Within DFT-HSE06, the (100) surface of CaTiN2 (Pmmn) (7.2 Å film) is found to have a calculated band gap of 2.7 eV.